{"compound": "V2Pt9Al", "space_group": "P4/mmm, #123", "method": "r²SCAN", "V 3d partial density of states at the Fermi level per eV per V atom": 0.77, "Pt 5d partial density of states at the Fermi level per eV per Pt atom": 0.60, "Al 3p partial density of states at the Fermi level per eV per Al atom": 0.075}